Compound  Space group  Case  Method  Remark  Principal ⁶⁷Zn hyperfine value (smallest in size) [MHz]  Principal ⁶⁷Zn hyperfine value (middle in size) [MHz]  Principal ⁶⁷Zn hyperfine value (largest in size) [MHz]
wurtzite zinc monoxide  -  As atom occupying an O lattice site (As_O), charge +1, spin 1, about C1 symmetry, nucleus: Zn with 3 O at 1.92 Å and 1 As at 2.47 Å, 2.47 Å from the atom with the most spin  HSE06  the isotropic part lacks core polarization  6.01  -10.0  -10.4
InGaZnO4  P2/m  N on O's site next to Zn on Ga's site, Ga and Zn ordered in rows, charge +3, spin 1/2, on the O site with 1 Ga and 3 In at a mean 2.15 Å, about C1 symmetry, nucleus: Zn with 4 O at 1.88 to 2.07 Å, part of the defect, 2.74 Å from the atom with the most spin  HSE06  the isotropic part lacks core polarization  1.80  2.64  3.84